When zeta-FeZn₁₃ is calculated with r2SCAN+rVV10, the DOS near EF (about ±0.4 eV) is 0.278 states/eV per atom.